Simulation summary

the reaction MoCp(CO)2(NO)* → MoCp(CO)(NO)* + CO* on Mo(110) precovered with 1.7 (Cp) per nm², 1.75 nm² cell by rev-vdW-DF2 => molybdenum-carbon distance in the activated complex (bond being broken) 2.62 angstrom, absolute value of the transition-state imaginary frequency, frozen slab 48 cm⁻¹, net Bader charge on the adsorbate in the activated complex -2.86 e, zero-point energy correction to the forward activation energy -0.02 eV